Simulation summary

[r²SCAN+rVV10] Ca2PdAl in R3m: atomic volume = 29.3 Å3/atom